Calculations on the isolated neutral B–Mg diatomic system (lowest-energy electronic state found) with scalar-relativistic r2SCAN yield an E(HOMO) at a distance of 0.3 Å of -5.88 eV, an E(HOMO) at a distance of 0.35 Å of -5.61 eV, an E(HOMO) at a distance of 0.4 Å of -5.58 eV, an E(HOMO) at a distance of 0.45 Å of -5.65 eV, an E(HOMO) at a distance of 0.5 Å of -5.56 eV and an E(HOMO) at a distance of 0.6 Å of -5.12 eV.
Calculations on the reaction MoF* → Mo* + F* on Si-terminated tetragonal MoSi2(112) with harmonic transition-state theory on rev-vdW-DF2 (remark: this method missed its lab check on barriers) yield a decadic logarithm of the forward rate coefficient in s⁻¹ at 200 °C of 5.5, a decadic logarithm of the forward rate coefficient in s⁻¹ at 300 °C of 6.7, a decadic logarithm of the forward rate coefficient in s⁻¹ at 400 °C of 7.5 and a log10 of the reverse rate constant in s⁻¹ at 300 °C, per site at unit coverages of 7.8.
With r²SCAN, we obtain for an O atom (bonded to 3 Zn; to 1 In and 3 Zn without the defect; 2.39 Å from the defect) at interstitial H (charge -1; as a hydroxyl; nearest metals In at 2.4 Å, Zn at 2.5 Å, In at 2.6 Å, Zn at 2.6 Å and Ga at 3.5 Å) in amorphous multicomponent oxide with In, Ga and Zn cations in a mole ratio of 1:1:4 (remark: such values missed their lab check; a learned potential made the glass; it may ionize in a larger cell; metals trap two of the electrons, and in HSE06 such forms are almost never as stable as charge +1; the sign means little, as η is near 1) a ¹⁷O NMR quadrupolar coupling parameter C_Q of 2.29 MHz and an asymmetry parameter of the nuclear quadrupole interaction of 0.93.
Calculations on the isolated neutral N–K diatomic system (collision: head-on, energy: CM frame, electronic state: lowest found) with scalar-relativistic Hartree-Fock (remark: not checked against measurements) yield a r<sub>min</sub>(E = 1 eV) of 2.103 Å, a r<sub>min</sub>(E = 3 eV) of 1.778 Å, a r<sub>min</sub>(E = 10 eV) of 1.303 Å, a r<sub>min</sub>(E = 30 eV) of 0.984 Å, a r<sub>min</sub>(E = 100 eV) of 0.749 Å and a r<sub>min</sub>(E = 300 eV) of 0.545 Å.
With r2SCAN ΔSCF on r2SCAN+rVV10 geometries, we obtain for a C atom (bonded to 3 H and C) of intact adsorbed EtCOOH on bare Mo(110) (coverage 0.89 per nm²) (remark: its lab check passed, but had no case like this) a C 1s binding energy (referenced to the Fermi level, calibrated to one measured line) of 284.75 eV.
Calculations on gaseous SiMe(NMe2)2⁺ (singlet, cation of: bis(dimethylamido)(methyl)silicon) with ωB97X-D3(BJ) yield a ZPVE of 5.621 eV.
Calculations on an O atom (bonded to 1 In, 1 Ga and 2 Zn; 3.51 Å from the defect) at an O vacancy (charge +2; the missing O was bonded to 2 In and 1 Zn; nearest metals In at 2.1 Å, In at 2.4 Å, Zn at 2.7 Å, Ga at 3.1 Å and Zn at 3.4 Å) in amorphous In-Ga-Zn oxide (In:Ga:Zn = 2:1:2) with r²SCAN (remark: not checked against measurements; a learned potential made the glass; without the cell's charged background, about 0.2 eV higher per unit of positive charge; with the core hole its sign may differ) yield an initial-state O 1s binding energy relative to the average for oxygen in the defect-free film of 0.50 eV and an initial-state chemical shift of the O 1s XPS binding energy from the same atom's defect-free value of 0.26 eV.
Calculations on the (Vac<sub>O</sub>–Vac<sub>O</sub>) defect complex in β-gallium oxide (on O bonded to 3 Ga at 1.91 Å on average and O bonded to 4 Ga at 2.01 Å on average, magnetization 1 μB per cell at charge +3 and 0 μB per cell at charge +2, not the lowest-energy form at charge +2) with DD-r2SCAN (remark: one charge is never the lowest (negative U); the pair isn't bound at some charges; such values missed their lab check) yield an emission FWHM at 0 K for electron capture in charge state +3 of 0.46 eV.
With HSE06 on r2SCAN geometries, we obtain for an O atom (neighbours Zn at 1.97 Å (which has 4 O), In at 2.13 Å (5 O), In at 2.22 Å (4 O), In at 2.35 Å (6 O); 2.66 Å from the defect) at an O vacancy (charge 0; the missing O was bonded to 3 In and 1 Ga; nearest metals In at 2.0 Å, In at 2.1 Å, In at 2.3 Å, Ga at 2.6 Å and In at 3.5 Å) in amorphous multicomponent oxide with In, Ga and Zn cations in a mole ratio of 5:1:3 (remark: such values missed their lab check; a learned potential made the glass; it may ionize in a larger cell) a ¹⁷O NMR quadrupolar coupling parameter C_Q of 3.54 MHz and an asymmetry parameter of the nuclear quadrupole interaction of 0.53.
Calculations on Al_B defect in a freestanding h-BN monolayer with HSE (remark: depends on the cell's size; a lower bound, as the guest's own compounds aren't counted; not checked against measurements) yield a ΔE<sub>f</sub>, neutral charge state, B-rich, Al supplied by fcc Al of 2.73 eV and a ΔE<sub>f</sub>, neutral charge state, N-rich, Al supplied by fcc Al of 0.06 eV.
With harmonic transition-state theory on r2SCAN+rVV10//rev-vdW-DF2, we obtain for the reaction CH<sub>3</sub>CHC(O)CHCHCHCH* + O* → CH<sub>3</sub>CHC(O)CHCHCHC* + OH* on the Ir(111) surface (remark: the same calculation in rev-vdW-DF2 missed its lab check on barriers) a log10 of the forward rate constant in site⁻¹ s⁻¹ at 200 °C and unit coverages of -0.6, a log10 of the forward rate constant in site⁻¹ s⁻¹ at 300 °C and unit coverages of 2.0, a log10 of the forward rate constant in site⁻¹ s⁻¹ at 400 °C and unit coverages of 3.8 and a log10 of the reverse rate constant in s⁻¹ at 300 °C, per site at unit coverages of 3.3.
With HSE, we obtain for wurtzite AlN alloyed with Be and Ti at 25% and 25% of the cation sites, respectively (σ = 0, single SQS configuration, Al<sub>24</sub>Be<sub>12</sub>Ti<sub>12</sub>N<sub>48</sub>) (remark: this method missed its lab check) a computed electronic band gap (counting any defect levels) of 3.0 eV.
With rev-vdW-DF2 on r2SCAN+rVV10 geometries, we obtain for the reaction Ta-O + NH3 → Ta-NH2 + H-O of one molecule with one Ta-O bond in amorphous-phase Ta<sub>2</sub>O<sub>5</sub> (one bond selected for low E<sub>TS</sub>, r = 2.04 Å, CN(attacked Ta) = 6 O, CN(leaving O) = 2 Ta, θ(Ta–O–Ta) = 110°) (remark: the same calculation in r2SCAN+rVV10 missed its lab check on reaction energies; a learned potential made the glass; other bonds change too; the search is unsure in glasses with a metal; the attacked bond doesn't fully break) a ΔE<sub>rxn</sub> (vs. free molecule + empty glass, negative = favourable) of 0.15 eV.
With CCSD(T)//ωB97X-D3(BJ), we obtain for the gas-phase dissociative electron attachment e⁻ + SiMe4 → SiMe3⁻ + CH3 (remark: not checked against measurements) an E<sub>th</sub> (thermochemical, 0 K) of 3.02 eV.
With r2SCAN+rVV10 on r2SCAN geometries, we obtain for an extra Ru atom in organosilicate glass (SiCOH) with one methyl group to three Si (charge +2, Fermi level at mid-gap, mean over cells' lowest sites) (remark: not checked against measurements; the glass is a bond-switching model) a dissolution energy relative to bulk Ru of 6.80 eV and a solution energy relative to an isolated Ru atom of 0.13 eV.
Calculations on the reaction [C2H5O]* + MoO2Cl2 → Cl* + [C2H5O]MoO2Cl at a full inhibitor layer of ethanol (bound by EtOH + OH* → C2H5O* + H2O; 5.9 per nm²) on amorphous HfO<sub>2</sub> with 6.7 OH/nm² (A = 1.19 nm², P = 10 Pa) with transition-state theory on r2SCAN+rVV10 (remark: not checked against measurements; from a constrained structure, not a true saddle; in the adsorbed product the ligand only bridges to the surface; one patch of a glass that a learned potential made; the constraint may raise the top; with estimated vibrations) yield a log10 of net reaction events per site per second at 250 °C, disregarding competing reactions of 1.6, a log10 of net reaction events per site per second at 400 °C, disregarding competing reactions of 1.1 and a log10 of net reaction events per site per second at 550 °C, disregarding competing reactions of 0.8.
Calculations on the surface reaction CH<sub>2</sub>NCCH_ads → CHCNCH_ads + H_ads on CoAl(110), Al/Co termination with RPBE//rev-vdW-DF2 (remark: not checked against measurements) yield a ΔE<sub>rxn</sub> (species adsorbed separately) of -0.49 eV.
With r2SCAN on r2SCAN+rVV10 geometries, we obtain for a Mo atom (in ClMoO2; bonded to 2 O and Cl, and to O of the surface) of the adsorbed product of the step O-H* + MoO2Cl2 → O-MoO2Cl* + HCl on Si(100)-(2×1):H,OH with one of each on every dimer and all OH along the same edge of the row (adsorbed at an areal density of 0.85/nm²) (remark: the product may have lower forms; less sure, as electrons probably drifted into a level that the hole pulls down) a net Bader charge of the core-ionized molybdenum atom, core-hole charge included of 2.21 e and an extra electrons in the adsorbate's Bader volumes with the core hole relative to the ground state (overestimate of charge transfer) of 0.73.
Calculations on the reaction Si2H6* → 2 SiH3* on Si-terminated NiSi2(111) with harmonic transition-state theory on RPBE//rev-vdW-DF2 (remark: a lower path, on which other bonds change too, may exist) yield a log10 of the reverse rate constant in s⁻¹ at 300 °C, per site at unit coverages of -4.9 and a log10 of the reaction probability per gas-surface collision at 300 °C of -14.5.
Calculations on one triplet O2 molecule in low-density amorphous SiO<sub>2</sub> (at one cell's bottleneck, in a ring of 9 Si and 9 O atoms, centred 2.63 Å from the nearest atom of the undisturbed glass, closest contact O to O 2.74 Å, at the transition state) with r2SCAN+rVV10 (remark: the glass is a bond-switching model; the search can miss sites where the gas takes an electron or reacts) yield a Bader charge q<sub>mol</sub> of the molecule of -0.01 e, an on-molecule spin as a fraction of the free-molecule spin (S/S<sub>free</sub>) of 0.99, an intramolecular bond distance of 1.224 Å, a maximum displacement magnitude among the glass matrix atoms of 0.12 Å and a glass strain energy of 0.03 eV.
Calculations on Rh<sub>In</sub> in bixbyite indium oxide (site 8a, first coordination shell 6 × O, average site–O distance 2.18 Å) with DD-RSH-CAM (remark: the carriers may be the host's own; a charge may not be stable; a further charge may be stable) yield a most positive thermodynamically stable charge state of 4 e.
With HSE06 (partly with r2SCAN force constants) + T-matrix and Boltzmann transport, we obtain for Cu<sub>C</sub> in zinc-blende silicon carbide (relaxed off-site Cu, interstitial–vacancy-like configuration, defect charge +3, excluding scattering by free electrons and holes) (remark: the same calculation in r2SCAN missed its lab check on dopants that give free carriers; the defect's scattering is probably a little low; may not be converged in the phonon mesh; rough, as it's largely extrapolated to long waves; from a small supercell, whose images affect the defect strongly) a κ<sub>lat</sub>(300 K) at a defect concentration of 1×10²¹ cm⁻³ of 64.3 W/m·K.
With rev-vdW-DF2, we obtain for CH3C(CH3)O adsorbed on Si-terminated C49-TiSi2(021) (axes a < c < b) (remark: the surface itself rearranges) a minimum adsorbate–surface C–Si distance of 1.97 Å, a minimum adsorbate–surface O–Ti distance of 1.81 Å, a C–C bond length in the adsorbate of 1.52 Å and a C–O bond length in the adsorbate of 1.42 Å.
Calculations on an O atom (bonded to 2 In and 2 Zn at 1.94 to 2.59 Å) in amorphous InGaZnO<sub>4</sub> generated with a cooling rate of 270 K/ps (melt-quench model no. 2, without defects) with HSE06 on r2SCAN geometries (remark: such values missed their lab check; a learned potential made the glass) yield a ¹⁷O NMR quadrupolar coupling parameter C_Q of 4.39 MHz.